DFT results

Q: What does r2SCAN on r2SCAN+rVV10 geometries give for a C atom (bonded to 2 H and 2 C) of intact adsorbed Si(nPr)(OMe)3 on TiO2(001) (anatase, hydroxylated, terminal OH at 4.7 nm⁻²) (adsorption density 0.78 nm⁻²) (remark: the real surface's full reconstruction is left out)?
A: The Bader effective charge of carbon in the ground state is 0.07 e, the QTAIM charge of C in the presence of the core hole, including the hole's charge is -1.05 e and the Bader electron gain ΔN of the adsorbate in response to core ionization (overestimates the transferred charge) is 0.12.

Q: What does r2SCAN on r2SCAN+rVV10 geometries give for a C atom (in C5H4; bonded to H and 2 C, and to Ir of the surface; C-C 1.42 to 1.48 Å, C-surface Ir 2.32 Å; one of 2 alike) of the adsorbed product of the step C5H5* → C5H4* + H* (earlier: Cp is adsorbed alone) on bare Ir(111) (coverage 0.98 per nm²) (remark: the product may have lower forms)?
A: The Bader effective charge of carbon in the ground state is -0.10 e, the QTAIM charge of C in the presence of the core hole, including the hole's charge is -1.18 e and the Bader electron gain ΔN of the adsorbate in response to core ionization (overestimates the transferred charge) is 0.87.

Q: What does r2SCAN on r2SCAN+rVV10 geometries give for a C atom (in C9H17N2O3Ti; bonded to H and 2 C; C-C 1.34 to 1.49 Å) of the adsorbed product of the step O-Ti(C5H5)(NMe2)2* + O3 → O-Ti(NMe2)2(C5H5O3)* (earlier: TiCp(NMe2)3 binds at O-H and loses NMe2 as HNMe2) on (101) surface of α-cristobalite SiO2 with a single-silanol density of 4.9 nm⁻² (adsorption density 0.61 nm⁻²) (remark: the product may have lower forms)?
A: The Bader effective charge of carbon in the ground state is -0.09 e, the QTAIM charge of C in the presence of the core hole, including the hole's charge is -1.22 e and the Bader electron gain ΔN of the adsorbate in response to core ionization (overestimates the transferred charge) is 0.10.

Q: What does r2SCAN on r2SCAN+rVV10 geometries give for a C atom (in C5H7NiO2; bonded to H and 2 C) of the adsorbed product of the step Si-H* + Ni(acac)2 → Si-Ni(acac)* + Hacac on Si(100)-(2×1) with two H atoms per dimer, one at each end (adsorption density 0.85 nm⁻²) (remark: the product may have lower forms)?
A: The Bader effective charge of carbon in the ground state is 0.05 e, the QTAIM charge of C in the presence of the core hole, including the hole's charge is -1.26 e and the Bader electron gain ΔN of the adsorbate in response to core ionization (overestimates the transferred charge) is 0.34.

Q: What does r2SCAN on r2SCAN+rVV10 geometries give for a C atom (in C8H24N4Ta; bonded to 3 H and N; one of 8 alike) of the adsorbed product of the step O-H* + Ta(NMe2)5 → O-Ta(NMe2)4* + HNMe2 on hydroxylated β-Ga2O3(010) (5.8 terminal OH/nm², 5.8 bridging OH/nm²) (adsorption density 0.73 nm⁻²) (remark: the product may have lower forms)?
A: The Bader effective charge of carbon in the ground state is 0.37 e, the QTAIM charge of C in the presence of the core hole, including the hole's charge is -0.73 e, the Bader electron gain ΔN of the adsorbate in response to core ionization (overestimates the transferred charge) is 0.11 and the max–min spread in initial-state C 1s chemical shifts among like atoms is 0.32 eV.

Q: What does r2SCAN meta-GGA give for a lanthanum–carbon defect pair (La_{Hf}–C_{O}) in ordered Hf0.5Zr0.5O2 (space group Pc) (polar orthorhombic phase, Hf and Zr in alternate (001) planes, charge +1, on the O site with 2 Hf at 2.12 to 2.24 Å and 2 Zr at 2.15 to 2.26 Å, atom: C with 2 O at 1.49 to 1.50 Å, 2 Zr at 2.16 to 2.36 Å, 1 Hf at 2.48 Å and 1 La at 2.77 Å, part of the defect)?
A: The ground-state partial charge on carbon from Bader analysis is -0.10 e.

Q: What does r2SCAN on r2SCAN+rVV10 geometries give for a C atom (bonded to 3 H and Pt, and to Hf of the surface) of intact adsorbed Pt(MeCp)Me3 on clean monoclinic HfO2(-111) slab (adsorption density 0.76 nm⁻²)?
A: The Bader effective charge of carbon in the ground state is -0.15 e, the QTAIM charge of C in the presence of the core hole, including the hole's charge is -1.08 e and the Bader electron gain ΔN of the adsorbate in response to core ionization (overestimates the transferred charge) is 0.11.

Q: What does r2SCAN on r2SCAN+rVV10 geometries give for a C atom (bonded to N and 3 C) of intact adsorbed tBuNH2 on bare Cu(111) (coverage 1.14 per nm²)?
A: The Bader effective charge of carbon in the ground state is 0.38 e.

Q: What does r2SCAN on r2SCAN+rVV10 geometries give for a C atom (bonded to 3 C; 3.0 Å above the adsorbate-free surface's top heavy atom) of intact adsorbed Mg(EtCp)2 on hydroxylated α-Al2O3 (0001) facet with bridge-bonded OH at a surface concentration of 15.3/nm² (adsorption density 0.73 nm⁻²) (remark: partly dissociated, with a bond stretched by over 18%)?
A: The Bader effective charge of carbon in the ground state is -0.11 e, the QTAIM charge of C in the presence of the core hole, including the hole's charge is -1.22 e and the Bader electron gain ΔN of the adsorbate in response to core ionization (overestimates the transferred charge) is 0.12.

Q: What does r2SCAN on r2SCAN+rVV10 geometries give for a C atom (in C4H10AlO; bonded to 3 H and Al) of reacted AlMe2(OiPr) (split into C4H10AlClO (with Cl from the slab, with no bond to the surface) and CH3 (on Ge)) on Si0.5Ge0.5(100)-(2×1), with one Cl on each dimer atom (coverage 0.82 per nm²) (remark: one random arrangement of the alloy; other products may be lower)?
A: The Bader effective charge of carbon in the ground state is -0.77 e, the QTAIM charge of C in the presence of the core hole, including the hole's charge is -1.40 e and the Bader electron gain ΔN of the adsorbate in response to core ionization (overestimates the transferred charge) is 0.17.

Q: What does r2SCAN on r2SCAN+rVV10 geometries give for a C atom (bonded to 3 H and C) of intact adsorbed RuCpEt(CO)2 on bare TiN(100) (coverage 0.86 per nm²)?
A: The Bader effective charge of carbon in the ground state is 0.13 e.

Task: estimate the r2SCAN meta-GGA result for osmium replacing silicon in 4H-SiC (4H polytype, 0 charge state, Si site with 4 C neighbors at 1.89–1.90 Å).
Answer: partial charge q from Bader analysis of one C atom 2.0 Å away from the defect center, the lower in signed value of 2 types there -2.28 e, q_Bader(C) at 2.0 Å from the defect centre (mean of 3 atoms, higher-valued of 2 distinct sets there) -2.22 e and average partial charge from Bader analysis of 11 silicon atoms 3.1 Å away from the defect center 2.72 e

Q: What does r2SCAN on r2SCAN+rVV10 geometries give for a C atom (in C14H17Ru; bonded to H, 2 C and Ru; one of 4 alike) of reacted Ru(EtCp)2 (split into C14H17Ru (on Ta) and H (on Ta)) on bare (110)-oriented tantalum surface (adsorption density 0.81 nm⁻²) (remark: other products may be lower)?
A: The Bader effective charge of carbon in the ground state is -0.10 e and the max–min spread in initial-state C 1s chemical shifts among like atoms is 0.28 eV.

Task: estimate the r2SCAN on r2SCAN+rVV10 geometries result for a C atom (in C4H12N2Sb; bonded to 3 H and N; one of 4 alike) of the adsorbed product of the step N-H* + Sb(NMe2)3 → N-Sb(NMe2)2* + HNMe2 on β-Si3N4(0001) (6.0 NH2/nm², 6.0 NH/nm²) (adsorption density 0.67 nm⁻²) (remark: the product may have lower forms; less sure, as electrons probably drifted into a level that the hole pulls down).
Answer: QTAIM charge of C in the presence of the core hole, including the hole's charge -0.75 e and Bader electron gain ΔN of the adsorbate in response to core ionization (overestimates the transferred charge) 0.11

Q: What does r2SCAN on r2SCAN+rVV10 geometries give for a C atom (bonded to 2 O and C, and to O of the surface) of intact adsorbed CF3COOH on clean monoclinic ZrO2(-111) slab (adsorption density 0.75 nm⁻²) (remark: at best metastable, as a reacted form is lower; a bond of the surface opens)?
A: The Bader effective charge of carbon in the ground state is 1.74 e, the QTAIM charge of C in the presence of the core hole, including the hole's charge is 0.55 e and the Bader electron gain ΔN of the adsorbate in response to core ionization (overestimates the transferred charge) is 0.73.

Q: What does r2SCAN meta-GGA give for an extra C atom in amorphous Ta4N (in one cell, at the most stable site, with nearby atoms Ta 2.16, Ta 2.18, Ta 2.19, Ta 2.22, Ta 2.25, Ta 2.28 Å away) (remark: a most stable site has a host atom moved to another place, and a lower one may have been missed; a learned potential made the glass)?
A: The net Bader charge of the carbon atom is -1.97 e, the est. partial vol. of C is 3.6 Å3 and the largest displacement magnitude among host atoms (on N) is 2.92 Å.

Task: estimate the r2SCAN on r2SCAN+rVV10 geometries result for a C atom (bonded to H and 2 C, and to Co of the surface; one of 2 alike) of intact adsorbed RuCp2 on bare (0001)-oriented cobalt surface (adsorption density 1.19 nm⁻²) (remark: partly dissociated, with a bond stretched by over 18%; at best metastable, as a reacted form is lower).
Answer: Bader effective charge of carbon in the ground state -0.11 e, QTAIM charge of C in the presence of the core hole, including the hole's charge -1.20 e, Bader electron gain ΔN of the adsorbate in response to core ionization (overestimates the transferred charge) 0.92 and max–min spread in initial-state C 1s chemical shifts among like atoms 0.32 eV

Q: What does r2SCAN on r2SCAN+rVV10 geometries give for a C atom (bonded to H, 2 C and Ru, and to Mo of the surface) of intact adsorbed (2,4-dimethylpentadienyl)(ethylcyclopentadienyl)ruthenium on bare Mo(110) (coverage 0.89 per nm²) (remark: partly dissociated, with a bond stretched by over 18%)?
A: The Bader effective charge of carbon in the ground state is -0.30 e, the QTAIM charge of C in the presence of the core hole, including the hole's charge is -1.25 e and the Bader electron gain ΔN of the adsorbate in response to core ionization (overestimates the transferred charge) is 0.75.

Q: What does r2SCAN meta-GGA give for interstitial carbon diffusion in TaSi2 (space group P6222) (C at the maximum of the energy profile for [001] diffusion, with 1 Si and 1 Ta as neighbors)?
A: The C Bader charge is -1.80 e and the V_Bader(C) is 11.1 Å3.

Task: estimate the r2SCAN on r2SCAN+rVV10 geometries result for a C atom (bonded to 3 H and C; one of 4 alike) of intact adsorbed Zr(NEtMe)4 on bare cubic TaN(100), distorted (coverage 0.65 per nm²) (remark: the thin slab distorts; the surface is metastable, as it has a lower form; the hole is probably overscreened in this small cell; a charge-transfer final state, so the main line may lie higher).
Answer: QTAIM charge of C in the presence of the core hole, including the hole's charge -1.18 e and Bader electron gain ΔN of the adsorbate in response to core ionization (overestimates the transferred charge) 0.83

Q: What does r2SCAN meta-GGA give for an extra C atom in amorphous TaC (in one cell, at the most stable site, with nearby atoms Ta 2.13, Ta 2.15, Ta 2.19, Ta 2.20, Ta 2.36 Å away) (remark: a most stable site has a host atom moved to another place, and a lower one may have been missed; a learned potential made the glass)?
A: The net Bader charge of the carbon atom is -1.66 e, the est. partial vol. of C is 3.5 Å3 and the largest displacement magnitude among host atoms (on C) is 2.07 Å.

Q: What does r2SCAN on r2SCAN+rVV10 geometries give for a C atom (in C4H10AlO; bonded to H, O and 2 C) of the adsorbed product of the step AlMe2(OiPr) → AlMe(OiPr)* + Me* on bare (111)-oriented platinum surface (adsorption density 0.94 nm⁻²) (remark: the program warned about the relaxation's electronic state; the product may have lower forms)?
A: The Bader effective charge of carbon in the ground state is 0.47 e, the QTAIM charge of C in the presence of the core hole, including the hole's charge is -0.58 e and the Bader electron gain ΔN of the adsorbate in response to core ionization (overestimates the transferred charge) is 0.46.

Task: estimate the r2SCAN on r2SCAN+rVV10 geometries result for a C atom (in C5HF6O2; bonded to H and 2 C) of reacted hexafluoroacetylacetone (enol) (split into C5HF6O2 (on Cu) and H (on O)) on bare Cu2O (111) substrate (adsorption density 0.81 nm⁻²) (remark: another termination may be more stable; the surface is metastable, as it has a lower form; includes a rearrangement of the slab; other products may be lower; less sure, as electrons probably drifted into a level that the hole pulls down).
Answer: QTAIM charge of C in the presence of the core hole, including the hole's charge -1.23 e and Bader electron gain ΔN of the adsorbate in response to core ionization (overestimates the transferred charge) 0.46

Task: estimate the r2SCAN on r2SCAN+rVV10 geometries result for a C atom (bonded to H and 2 C; C-C 1.38 to 1.43 Å) of intact adsorbed Pt(MeCp)Me3 on bare GaAs (110) substrate (adsorption density 0.74 nm⁻²) (remark: partly dissociated, with a bond stretched by over 18%).
Answer: Bader effective charge of carbon in the ground state -0.11 e, QTAIM charge of C in the presence of the core hole, including the hole's charge -1.22 e and Bader electron gain ΔN of the adsorbate in response to core ionization (overestimates the transferred charge) 0.27

Q: What does r2SCAN on r2SCAN+rVV10 geometries give for a C atom (bonded to 3 C) of intact adsorbed Ru(EtCp)2 on unpassivated germanium (100) in the p(2×2) tilted-dimer structure (adsorption density 0.78 nm⁻²) (remark: partly dissociated, with a bond stretched by over 18%)?
A: The Bader effective charge of carbon in the ground state is -0.03 e.

Task: estimate the r2SCAN on r2SCAN+rVV10 geometries result for a C atom (in C6H17HfN2O; bonded to 3 H and N; one of 2 alike) of the adsorbed product of the step O-Hf(NEtMe)3* + H2O → O-Hf(NEtMe)2(OH)* + HNEtMe (earlier: Hf(NEtMe)4 binds at O-H and loses NEtMe as HNEtMe) on La2O3(0001) (hexagonal, hydroxylated, 10.0 OH/nm²) (adsorption density 0.83 nm⁻²) (remark: one of several forms of this termination; the surface is metastable, as it has a lower form; the product may have lower forms; a little less sure, as it converged slowly).
Answer: QTAIM charge of C in the presence of the core hole, including the hole's charge -0.73 e and Bader electron gain ΔN of the adsorbate in response to core ionization (overestimates the transferred charge) 0.13

Q: What does r2SCAN on r2SCAN+rVV10 geometries give for a C atom (bonded to 3 H and N; one of 8 alike) of intact adsorbed Zr(NMe2)4 on bare Pnma-NiSi(010) (shortest cell edge along b) (adsorption density 0.44 nm⁻²) (remark: the thin slab distorts; the surface is metastable, as it has a lower form; partly dissociated, with a bond stretched by over 18%; a charge-transfer final state, so the main line may lie higher)?
A: The QTAIM charge of C in the presence of the core hole, including the hole's charge is -0.77 e and the Bader electron gain ΔN of the adsorbate in response to core ionization (overestimates the transferred charge) is 0.51.

Q: What does r2SCAN on r2SCAN+rVV10 geometries give for a C atom (bonded to 3 H and C) of intact adsorbed acetic acid on bixbyite In2O3 exposing an adsorbate-free (111) plane (adsorption density 0.56 nm⁻²) (remark: at best metastable, as a reacted form is lower)?
A: The Bader effective charge of carbon in the ground state is 0.04 e, the QTAIM charge of C in the presence of the core hole, including the hole's charge is -1.09 e and the Bader electron gain ΔN of the adsorbate in response to core ionization (overestimates the transferred charge) is 0.21.